DFT results

compound  space group  theory  average volume per atom [Å3/atom]
Sc7Rh2S2  Imm2  r²SCAN  19.3
CoIr8 intermetallic  I4/mmm  r²SCAN  13.9
Cs3KAu3 intermetallic  C2/m  r²SCAN  46.5
FeIr2Cu intermetallic  R-3m  r²SCAN  13.2